Simulation summary

[r²SCAN on HSE06 geometries] hafnium zirconate (space group Pc, no. 7), Ge_Hf defect, polar orthorhombic phase, Hf and Zr in alternate (001) planes, charge +1, spin 1/2, about C1 symmetry, nucleus: Hf with 7 O at 2.09 to 2.25 Å, 3.7 Å from the atom with the most spin (remark: the isotropic part lacks core polarization): isotropic ¹⁷⁷Hf hyperfine coupling a = -9.72 MHz, axial ¹⁷⁷Hf hyperfine coupling b (A∥ = a + 2b) = 0.16 MHz
[DD-PBE0 on HSE06 geometries] monoclinic hafnium dioxide (space group P2₁/c, no. 14), Taᵢ defect, charge +2, spin 1/2, about C1 symmetry, nucleus: Hf with 7 O at 2.11 to 2.24 Å and 1 Ta at 2.76 Å, 2.76 Å from the atom with the most spin (remark: hardly checked against measurements for such a metal; the isotropic part lacks core polarization): isotropic ¹⁷⁷Hf hyperfine coupling a = 48.2 MHz, axial ¹⁷⁷Hf hyperfine coupling b (A∥ = a + 2b) = 9.85 MHz
[r²SCAN on HSE06 geometries] HfSiO4 (space group I41/amd), vacancy of Hf, charge -3, spin 1/2, about Cs symmetry, nucleus: Hf with 8 O at 2.11 to 2.26 Å, 4.56 Å from the atom with the most spin (remark: this charge is never the stable one; the isotropic part lacks core polarization): isotropic ¹⁷⁷Hf hyperfine coupling a = -1.57 MHz, axial ¹⁷⁷Hf hyperfine coupling b (A∥ = a + 2b) = -0.06 MHz